First-principles data

1. KCl3 (P-1), (001) surface, 7.6 Å film: evGW0@r2SCAN computed band gap 7.51 eV